Simulation summary

| crystal | symmetry | functional | ε$_s$ |
|---|---|---|---|
| ZnInVF$_6$ | #5 | r²SCAN+U and HSE06 | 14 |